At the DFT (PBEsol) level, Sc2HfO in #194 shows a formation energy of -1.54 eV/atom.